Calculated properties

Q: What does HSE06 hybrid DFT give for an As_i center in zinc-blende GaAs (charge 0, spin 1/2, about Cs symmetry, nucleus: As with 4 Ga at 2.44 to 2.48 Å, 3.24 Å from the atom with the most spin, mean of 2 alike) (remark: the isotropic part lacks core polarization; in a test radical the isotropic part was over 25% off the all-electron value)?
A: The smallest-magnitude principal value of the ⁷⁵As hyperfine tensor is 122 MHz, the intermediate-magnitude principal value of the ⁷⁵As hyperfine tensor is 123 MHz and the ⁷⁵As principal hyperfine coupling constant of largest magnitude is 155 MHz.